Simulation summary

With HSE06, we obtain for RbLi2Bi2SbTe3Se3 (C2/m) a computed energy gap of 1.47 eV.
Calculations on Sc₄Se₃SCl₄ (P2/c, No. 13) with r2SCAN+D4 yield a computed energy gap of 1.84 eV.
Calculations on PtTi15O32 (P-4m2) with r²SCAN yield a computed energy gap of 1.81 eV.
With r²SCAN, we obtain for TiMo2Ga2B4 (Immm) a computed energy gap of 0.00 eV.
With HSE06, we obtain for Ag₂Hg₂TiF₁₈ (P3̄, No. 147) a computed energy gap of 2.97 eV.
With r²SCAN, we obtain for NaMg₂Sc₂Zr₂N₃ (P3̄m1, No. 164) a computed energy gap of 0.00 eV.
With r²SCAN, we obtain for Ca₂As₂O₇ (P4₁2₁2, No. 92) a computed energy gap of 4.30 eV.
With r²SCAN, we obtain for Cu3MgCdIn3Si4S16 (P-4) a computed energy gap of 1.85 eV.
With HSE06, we obtain for CeBiHf6Si8O32 (I-4) a computed energy gap of 0.44 eV.
With HSE06, we obtain for KNbMo₂Se₆ (P6̄2m, No. 189) a computed energy gap of 1.36 eV.
Calculations on KNaLiBiO₄ (P2/c, No. 13) with HSE06 yield a computed energy gap of 2.86 eV.
Calculations on Ba₃W₂O₉ (R3̄c, No. 167) with HSE06 yield a computed energy gap of 5.03 eV.
With r²SCAN, we obtain for Sm₂ErAu₃Sb₄ (I4̄2d, No. 122) (remark: 4f levels left out) a computed energy gap of 0.73 eV.
With r2SCAN+rVV10, we obtain for ZnInAsTe (Cc, No. 9) (without spin polarization) a computed energy gap of 0.85 eV.
With r²SCAN, we obtain for Ni₃Pt₈Zn (P3̄m1, No. 164) a computed energy gap of 0.00 eV.
Calculations on Al₆F₁₉ (P1, No. 1) with HSE06 yield a computed energy gap of 6.73 eV.
Calculations on Sr₅Bi₂S₈ (C2/m, No. 12) with HSE06+D3 yield a computed energy gap of 2.86 eV.
Calculations on AlNbBr₈ (Cmcm, No. 63) with HSE06 yield a computed energy gap of 2.43 eV.
Calculations on chalcopyrite AgInSe₂ (I4̄2d, No. 122) with DD-r2SCANH with spin-orbit coupling yield a computed energy gap of 0.99 eV. In experiments on it, the band gap is 1.24 eV (chalcopyrite, 300 K).
With HSE06, we obtain for CsAlSb₄ (Pnma, No. 62) a computed energy gap of 0.89 eV.
Calculations on K₂Sc₃Zr₆O₆N₆ (Cm, No. 8) with r²SCAN yield a computed energy gap of 0.00 eV.
With r²SCAN, we obtain for K₂As₃ (Fddd, No. 70) a computed energy gap of 0.93 eV.
With r²SCAN, we obtain for Zr₆In₃C₄ (P6₃/mmc, No. 194) a computed energy gap of 0.00 eV.
Calculations on Y₄Cd₃F₁₈ (I4̄3m, No. 217) with HSE06 yield a computed energy gap of 6.81 eV.